Calculated properties

compound  space group  theory  real part of the dielectric function at 633 nm  ε″(633 nm)
orthorhombic Sr₃Pd₂Ag₃  Cmcm  r2SCAN  -4.5  12